With r2SCAN meta-GGA, we obtain for an O atom (bonded to 2 Ga and 1 Zn; 2.81 Å from the defect) at interstitial H (charge -1; as H on metal; nearest metals Ga at 1.6 Å, Zn at 2.3 Å, Zn at 2.4 Å, Ga at 2.7 Å and Zn at 3.1 Å) in a-InGaZnO (In:Ga:Zn = 1:3:2) (remark: such values missed their lab check; a learned potential made the glass; usually not the lowest form at this charge; the sign means little, as η is near 1) a ¹⁷O quadrupole coupling C_Q (eQV_zz/h) of -3.16 MHz and a quadrupolar asymmetry of 0.97. With HSE06 on r2SCAN geometries, we obtain for an O atom (bonded to 2 In and 1 Zn; to 3 In and 1 Zn without the defect; 3.70 Å from the defect) at an O vacancy with one H 3.6 Å away (charge -1; as H on metal; the missing O was bonded to 1 In and 3 Zn; the metals nearest to the vacant site are In at 2.0 Å, Zn at 2.1 Å, In at 2.4 Å, In at 2.6 Å and Zn at 3.1 Å) in amorphous In-Zn oxide (In:Zn = 1:1) (remark: such values missed their lab check; a learned potential made the glass; it may ionize in a larger cell; metals trap two of the electrons, and in HSE06 such forms are almost never as stable as charge +1; the sign means little, as η is near 1) a ¹⁷O quadrupole coupling C_Q (eQV_zz/h) of 4.66 MHz. With HSE06 on r2SCAN geometries, we obtain for an O atom (bonded to 3 Ga at 1.87 to 1.92 Å) in a-In-Ga-O (cation ratio In:Ga = 1:5) (melt-quench model no. 7, without defects) (remark: such values missed their lab check; a learned potential made the glass) a ¹⁷O quadrupole coupling C_Q (eQV_zz/h) of 5.82 MHz. With HSE06 on r2SCAN geometries, we obtain for an O atom (bonded to 1 In and 2 Ga at 1.82 to 2.10 Å) in a-InGaZnO (In:Ga:Zn = 10:1:1) (melt-quench model no. 6, without defects) (remark: such values missed their lab check; a learned potential made the glass) a ¹⁷O quadrupole coupling C_Q (eQV_zz/h) of 6.74 MHz. Calculations on an O atom (bonded to 3 In and 1 Zn at 2.08 to 2.24 Å) in a-In-Zn-O (cation ratio In:Zn = 2:1) (melt-quench model no. 4, without defects) with HSE06 on r2SCAN geometries (remark: such values missed their lab check; a learned potential made the glass) yield a ¹⁷O quadrupole coupling C_Q (eQV_zz/h) of -3.47 MHz. With LAK on r2SCAN geometries, we obtain for an O atom (bonded to 4 In; 3.99 Å from the defect) at interstitial H (charge -1; as H on metal; nearest metals In at 2.0 Å, In at 2.0 Å, Ga at 3.0 Å, Ga at 3.2 Å and In at 3.5 Å) in amorphous In-Ga oxide (In:Ga = 2:1) (remark: such values missed their lab check; a learned potential made the glass; usually not the lowest form at this charge; includes a lasting rearrangement of the glass) a ¹⁷O quadrupole coupling C_Q (eQV_zz/h) of 2.37 MHz. Calculations on an O atom (bonded to 2 In and 2 Ga at 1.89 to 2.27 Å) in a-In-Ga-O (cation ratio In:Ga = 1:1) (melt-quench model no. 5, without defects) with r2SCAN meta-GGA (remark: such values missed their lab check; a learned potential made the glass) yield a ¹⁷O quadrupole coupling C_Q (eQV_zz/h) of -3.17 MHz and a quadrupolar asymmetry of 0.43. Calculations on an O atom (bonded to 4 In; 2.65 Å from the defect) at an O vacancy holding two H (charge 0; as two H on metals; the missing O was bonded to 4 In; nearest metals In at 2.2 Å, In at 2.2 Å, In at 2.2 Å, In at 2.4 Å and In at 3.7 Å) in a-In-Ga-O (cation ratio In:Ga = 3:1) with HSE06 on r2SCAN geometries (remark: such values missed their lab check; a learned potential made the glass) yield a ¹⁷O quadrupole coupling C_Q (eQV_zz/h) of 3.17 MHz. With r2SCAN meta-GGA, we obtain for an O atom (bonded to 3 In; 2.63 Å from the defect) at an O vacancy with one H 2.7 Å away (charge -1; as H on metal; the missing O was bonded to 2 In and 1 Zn; the metals nearest to the vacant site are Zn at 1.7 Å, In at 1.7 Å, In at 2.3 Å, Zn at 3.2 Å and In at 3.3 Å) in amorphous InGaZnO4 of low density (5.53 g/cm³) (remark: such values missed their lab check; a learned potential made the glass; metals trap two of the electrons, and in HSE06 such forms are almost never as stable as charge +1; the sign means little, as η is near 1) a ¹⁷O quadrupole coupling C_Q (eQV_zz/h) of 3.41 MHz and a quadrupolar asymmetry of 0.92. Calculations on an O atom (bonded to 3 In and 1 Zn; 3.31 Å from the defect) at an O vacancy (charge +2; the missing O was bonded to 4 In; nearest metals In at 2.3 Å, In at 2.7 Å, In at 2.7 Å, In at 2.9 Å and In at 3.5 Å) in a-In-Zn-O (cation ratio In:Zn = 5:1) with r2SCAN meta-GGA (remark: such values missed their lab check; a learned potential made the glass; includes a lasting rearrangement of the glass) yield a ¹⁷O quadrupole coupling C_Q (eQV_zz/h) of 3.35 MHz and a quadrupolar asymmetry of 0.05. With r2SCAN meta-GGA, we obtain for an O atom (bonded to 3 Ga; 3.00 Å from the defect) at interstitial H (charge -1; as H on metal; nearest metals Ga at 1.5 Å, Ga at 1.9 Å, Ga at 2.8 Å, In at 3.0 Å and Ga at 3.1 Å) in a-In-Ga-O (cation ratio In:Ga = 1:2) (remark: such values missed their lab check; a learned potential made the glass; usually not the lowest form at this charge) a ¹⁷O quadrupole coupling C_Q (eQV_zz/h) of 3.98 MHz and a quadrupolar asymmetry of 0.56. Calculations on an O atom (bonded to 4 In; 3.57 Å from the defect) at an O vacancy (charge 0; the missing O was bonded to 3 In; nearest metals In at 1.5 Å, In at 2.3 Å, In at 2.8 Å, In at 3.8 Å and In at 3.9 Å) in a-InGaZnO (In:Ga:Zn = 4:1:1) with LAK on r2SCAN geometries (remark: such values missed their lab check; a learned potential made the glass; includes a lasting rearrangement of the glass) yield a ¹⁷O quadrupole coupling C_Q (eQV_zz/h) of -1.49 MHz. Calculations on an O atom (bonded to 3 In and 1 Zn; 2.87 Å from the defect) at interstitial H (charge -1; as a hydroxyl; nearest metals Zn at 2.5 Å, In at 2.8 Å, In at 3.0 Å, In at 3.1 Å and Zn at 3.2 Å) in a-InGaZnO (In:Ga:Zn = 2:1:2) with HSE06 on r2SCAN geometries (remark: such values missed their lab check; a learned potential made the glass; metals trap two of the electrons, and in HSE06 such forms are almost never as stable as charge +1; the sign means little, as η is near 1) yield a ¹⁷O quadrupole coupling C_Q (eQV_zz/h) of -2.99 MHz. Calculations on an O atom (bonded to 2 In, 1 Ga and 1 Zn; 2.93 Å from the defect) at interstitial H (charge -1; as a hydroxyl; nearest metals Ga at 2.3 Å, Ga at 2.3 Å, Ga at 2.7 Å, In at 2.8 Å and In at 2.9 Å) in a-InGaZnO (In:Ga:Zn = 2:3:1) with r2SCAN meta-GGA (remark: such values missed their lab check; a learned potential made the glass; metals trap two of the electrons, and in HSE06 such forms are almost never as stable as charge +1) yield a ¹⁷O quadrupole coupling C_Q (eQV_zz/h) of 2.66 MHz and a quadrupolar asymmetry of 0.88. With r2SCAN meta-GGA, we obtain for an O atom (bonded to 2 Ga and 2 Zn at 1.86 to 2.37 Å) in a-Ga-Zn-O (cation ratio Ga:Zn = 1:2) (melt-quench model no. 3, without defects) (remark: such values missed their lab check; a learned potential made the glass) a ¹⁷O quadrupole coupling C_Q (eQV_zz/h) of 3.74 MHz and a quadrupolar asymmetry of 0.86. Calculations on an O atom (bonded to 3 Ga; 2.62 Å from the defect) at an O vacancy holding one H (charge -1; as H on metal; the missing O was bonded to 3 Ga; nearest metals Ga at 1.5 Å, Ga at 1.7 Å, Ga at 2.0 Å, Ga at 3.1 Å and Ga at 3.3 Å) in am-Ga2O3 with HSE06 on r2SCAN geometries (remark: such values missed their lab check; a learned potential made the glass; metals trap two of the electrons) yield a ¹⁷O quadrupole coupling C_Q (eQV_zz/h) of 6.63 MHz. With HSE06 on r2SCAN geometries, we obtain for an O atom (bonded to 1 Ga and 2 Zn; 3.78 Å from the defect) at an O vacancy (charge +2; the missing O was bonded to 3 Ga; nearest metals Ga at 1.8 Å, Ga at 2.2 Å, Ga at 2.5 Å, Zn at 2.9 Å and Zn at 3.8 Å) in a-Ga-Zn-O (cation ratio Ga:Zn = 1:1) (remark: such values missed their lab check; a learned potential made the glass; includes a lasting rearrangement of the glass) a ¹⁷O quadrupole coupling C_Q (eQV_zz/h) of 6.03 MHz. Calculations on an O atom (bonded to 1 In, 1 Ga and 1 Zn; 3.58 Å from the defect) at interstitial H (charge -1; as a hydroxyl; nearest metals Zn at 2.3 Å, Ga at 2.6 Å, In at 2.7 Å, In at 2.7 Å and In at 2.8 Å) in amorphous In-Ga-Zn oxide (In:Ga:Zn = 1:2:1) with r2SCAN meta-GGA (remark: such values missed their lab check; a learned potential made the glass; metals trap two of the electrons, and in HSE06 such forms are almost never as stable as charge +1; includes a lasting rearrangement of the glass) yield a ¹⁷O quadrupole coupling C_Q (eQV_zz/h) of 2.65 MHz and a quadrupolar asymmetry of 0.35. Calculations on an O atom (bonded to 3 Ga; 3.20 Å from the defect) at interstitial H (charge +1; as a hydroxyl; nearest metals Ga at 2.4 Å, Ga at 2.4 Å, Ga at 2.5 Å, Ga at 2.9 Å and Zn at 3.1 Å) in a-Ga-Zn-O (cation ratio Ga:Zn = 5:1) with r2SCAN meta-GGA (remark: such values missed their lab check; a learned potential made the glass) yield a ¹⁷O quadrupole coupling C_Q (eQV_zz/h) of 5.69 MHz and a quadrupolar asymmetry of 0.41. Calculations on an O atom (bonded to 2 In and 2 Zn at 1.95 to 2.29 Å) in a-In-Zn-O (cation ratio In:Zn = 1:2) (melt-quench model no. 6, without defects) with r2SCAN meta-GGA (remark: such values missed their lab check; a learned potential made the glass) yield a ¹⁷O quadrupole coupling C_Q (eQV_zz/h) of -1.76 MHz and a quadrupolar asymmetry of 0.82. With r2SCAN meta-GGA, we obtain for an O atom (bonded to 3 In and 1 Zn; 3.57 Å from the defect) at interstitial H (charge -1; as H on metal; nearest metals In at 1.8 Å, In at 1.9 Å, Zn at 2.8 Å, Ga at 2.9 Å and Zn at 3.2 Å) in a-InGaZnO (In:Ga:Zn = 5:1:3) (remark: such values missed their lab check; a learned potential made the glass; usually not the lowest form at this charge) a ¹⁷O quadrupole coupling C_Q (eQV_zz/h) of 1.28 MHz and a quadrupolar asymmetry of 0.53. With r2SCAN meta-GGA, we obtain for an O atom (bonded to 2 In and 2 Zn; 3.22 Å from the defect) at an O vacancy holding one H (charge +1; as H on metal; the missing O was bonded to 4 Zn; nearest metals Zn at 1.9 Å, Zn at 2.0 Å, Zn at 2.1 Å, Zn at 2.1 Å and Zn at 3.5 Å) in a-In-Zn-O (cation ratio In:Zn = 1:5) (remark: such values missed their lab check; a learned potential made the glass) a ¹⁷O quadrupole coupling C_Q (eQV_zz/h) of 2.79 MHz and a quadrupolar asymmetry of 0.34. Calculations on an O atom (bonded to 3 Ga at 1.81 to 2.07 Å) in a-Ga-Zn-O (cation ratio Ga:Zn = 2:1) (melt-quench model no. 8, without defects) with HSE06 on r2SCAN geometries (remark: such values missed their lab check; a learned potential made the glass; the sign means little, as η is near 1) yield a ¹⁷O quadrupole coupling C_Q (eQV_zz/h) of -5.64 MHz. With LAK on r2SCAN geometries, we obtain for an O atom (bonded to 1 Ga and 3 Zn; 2.71 Å from the defect) at an O vacancy holding one H (charge +1; as H on metal; the missing O was bonded to 4 Zn; nearest metals Zn at 1.9 Å, Zn at 2.0 Å, Zn at 2.0 Å, Zn at 2.4 Å and Zn at 3.1 Å) in amorphous Ga-Zn oxide (Ga:Zn = 1:5) (remark: such values missed their lab check; a learned potential made the glass) a ¹⁷O quadrupole coupling C_Q (eQV_zz/h) of 2.07 MHz. With HSE06 on r2SCAN geometries, we obtain for an O atom (bonded to 2 In and 2 Ga; 2.36 Å from the defect) at interstitial H (charge -1; as a hydroxyl; nearest metals Zn at 2.3 Å, Zn at 2.4 Å, Ga at 2.7 Å, Zn at 2.9 Å and Ga at 3.0 Å) in a-InGaZnO (In:Ga:Zn = 2:1:3) (remark: such values missed their lab check; a learned potential made the glass; it may ionize in a larger cell; metals trap two of the electrons, and in HSE06 such forms are almost never as stable as charge +1) a ¹⁷O quadrupole coupling C_Q (eQV_zz/h) of -3.79 MHz. With r2SCAN meta-GGA, we obtain for an O atom (bonded to 2 In and 2 Zn; 2.53 Å from the defect) at an O vacancy holding one H (charge -1; as H on metal; the missing O was bonded to 1 In, 1 Ga and 2 Zn; nearest metals Ga at 1.8 Å, Zn at 1.8 Å, In at 2.4 Å, Zn at 2.4 Å and Ga at 2.6 Å) in a-InGaZnO (In:Ga:Zn = 3:2:1) (remark: such values missed their lab check; a learned potential made the glass; it may ionize in a larger cell; metals trap two of the electrons, and in HSE06 such forms are almost never as stable as charge +1) a ¹⁷O quadrupole coupling C_Q (eQV_zz/h) of 2.24 MHz and a quadrupolar asymmetry of 0.79. With HSE06 on r2SCAN geometries, we obtain for an O atom (bonded to 1 In and 2 Ga; 2.78 Å from the defect) at an O vacancy with one H 3.1 Å away (charge -1; as H on metal; the missing O was bonded to 3 Ga; the metals nearest to the vacant site are Ga at 1.6 Å, Ga at 2.3 Å, Ga at 2.6 Å, Ga at 3.0 Å and Zn at 3.2 Å) in a-InGaZnO (In:Ga:Zn = 1:4:1) (remark: such values missed their lab check; a learned potential made the glass; it may ionize in a larger cell; metals trap two of the electrons, and in HSE06 such forms are almost never as stable as charge +1; includes a lasting rearrangement of the glass) a ¹⁷O quadrupole coupling C_Q (eQV_zz/h) of 5.82 MHz. With HSE06 on r2SCAN geometries, we obtain for an O atom (bonded to 1 Ga and 2 Zn; 3.41 Å from the defect) at an O vacancy (charge +2; the missing O was bonded to 4 Zn; nearest metals Zn at 2.1 Å, Zn at 2.6 Å, Zn at 2.8 Å, Zn at 2.9 Å and Ga at 3.5 Å) in amorphous In-Ga-Zn oxide (In:Ga:Zn = 1:3:6) (remark: such values missed their lab check; a learned potential made the glass) a ¹⁷O quadrupole coupling C_Q (eQV_zz/h) of 5.14 MHz. With LAK on r2SCAN geometries, we obtain for an O atom (bonded to 4 In; 2.61 Å from the defect) at an O vacancy holding one H (charge -1; as H on metal; the missing O was bonded to 2 In and 1 Ga; nearest metals In at 1.8 Å, In at 1.8 Å, Ga at 2.1 Å, In at 3.1 Å and Ga at 3.2 Å) in amorphous In-Ga-Zn oxide (In:Ga:Zn = 4:2:3) (remark: such values missed their lab check; a learned potential made the glass; it may ionize in a larger cell; metals trap two of the electrons, and in HSE06 such forms are almost never as stable as charge +1) a ¹⁷O quadrupole coupling C_Q (eQV_zz/h) of 1.83 MHz. Calculations on an O atom (bonded to 1 In and 2 Zn; 3.33 Å from the defect) at an O vacancy (charge +2; the missing O was bonded to 2 In and 2 Zn; nearest metals Zn at 2.2 Å, In at 2.2 Å, Zn at 2.6 Å, In at 2.6 Å and Ga at 3.3 Å) in amorphous In-Ga-Zn oxide (In:Ga:Zn = 5:1:6) with LAK on r2SCAN geometries (remark: such values missed their lab check; a learned potential made the glass) yield a ¹⁷O quadrupole coupling C_Q (eQV_zz/h) of 5.06 MHz. Calculations on an O atom (bonded to 1 In and 2 Zn at 1.92 to 2.06 Å) in amorphous In-Ga-Zn oxide (In:Ga:Zn = 1:1:4) (defect-free, quenched sample 5) with HSE06 on r2SCAN geometries (remark: such values missed their lab check; a learned potential made the glass) yield a ¹⁷O quadrupole coupling C_Q (eQV_zz/h) of 4.01 MHz. With r2SCAN meta-GGA, we obtain for an O atom (bonded to 1 In and 2 Zn; to 1 In and 3 Zn without the defect; 3.06 Å from the defect) at an O vacancy with one H 3.0 Å away (charge -1; as H on metal; the missing O was bonded to 1 In and 3 Zn; the metals nearest to the vacant site are Zn at 1.4 Å, Zn at 1.5 Å, In at 2.1 Å, Zn at 2.5 Å and Zn at 3.2 Å) in amorphous In-Zn oxide (In:Zn = 1:3) (remark: such values missed their lab check; a learned potential made the glass; it may ionize in a larger cell; metals trap two of the electrons, and in HSE06 such forms are almost never as stable as charge +1) a ¹⁷O quadrupole coupling C_Q (eQV_zz/h) of 3.54 MHz and a quadrupolar asymmetry of 0.30.